First-principles data

1. MoZr31N32 (space group Pm-3m): r2SCAN meta-GGA E_f -1.89 eV atom⁻¹
2. ZnCd7Cu16Si8S32 (space group Cm): HSE06 hybrid DFT density ρ 4.18 g/cm^3, energy relative to competing phases 2 meV per atom